With r2SCAN meta-GGA, we obtain for a Ca_Al-B_Al pair in AlN (defect charge of -1) (remark: such values missed their lab check) an initial-state N 1s binding-energy shift from the perfect crystal (one atom 1.1 Å from the defect's centre) of -0.74 eV, an initial-state N 1s binding-energy shift from the perfect crystal (one atom 2.2 Å from the defect's centre) of -1.30 eV, an initial-state N 1s binding-energy shift from the perfect crystal (mean over 2 atoms 2.6 Å from the defect's centre) of 0.23 eV, an initial-state N 1s binding-energy shift from the perfect crystal (mean over 2 atoms 3.0 Å from the defect's centre) of -1.56 eV and an initial-state N 1s binding-energy shift from the perfect crystal (one atom 3.6 Å from the defect's centre) of -1.10 eV. Calculations on a Sn_Ga-Be_Ga pair in GaN (defect charge of 0) with r2SCAN meta-GGA (remark: such values missed their lab check) yield an initial-state N 1s binding-energy shift from the perfect crystal (one atom 1.1 Å from the defect's centre) of 0.00 eV, an initial-state N 1s binding-energy shift from the perfect crystal (one atom 2.0 Å from the defect's centre) of -0.32 eV, an initial-state N 1s binding-energy shift from the perfect crystal (mean over 2 atoms 2.6 Å from the defect's centre) of 0.39 eV, an initial-state N 1s binding-energy shift from the perfect crystal (mean over 2 atoms 2.9 Å from the defect's centre) of -0.53 eV, an initial-state N 1s binding-energy shift from the perfect crystal (one atom 3.5 Å from the defect's centre) of 0.45 eV and an initial-state N 1s binding-energy shift from the perfect crystal (one atom 4.6 Å from the defect's centre) of -0.19 eV. With r2SCAN meta-GGA, we obtain for a Si_N-Mg_Si pair in beta-Si3N4 (charge state +1, at the N site with 3 Si neighbors at 1.73 Å) (remark: such values missed their lab check) an initial-state N 1s binding-energy shift from the perfect crystal (one atom 1.8 Å from the defect's centre) of 0.64 eV, an initial-state N 1s binding-energy shift from the perfect crystal (mean over 2 atoms 1.9 Å from the defect's centre) of 0.55 eV, an initial-state N 1s binding-energy shift from the perfect crystal (one atom 2.9 Å from the defect's centre) of 1.31 eV, an initial-state N 1s binding-energy shift from the perfect crystal (mean over 2 atoms 3.1 Å from the defect's centre) of 0.92 eV, an initial-state N 1s binding-energy shift from the perfect crystal (mean over 2 atoms 3.4 Å from the defect's centre) of 0.67 eV and an initial-state N 1s binding-energy shift from the perfect crystal (one atom 3.5 Å from the defect's centre) of 0.55 eV.